| Crystal | System | Theory | Remark | Strongest-binding-site segregation energy, relative to the most stable site in bulk Rh (negative if bound) [eV] |
|---|---|---|---|---|
| nitrogen impurity at the Σ5 (210)[001] symmetric tilt boundary in fcc rhodium | solute coverage 1.24 atoms/nm² | DFT-r2SCAN | this method missed its lab check | -1.19 |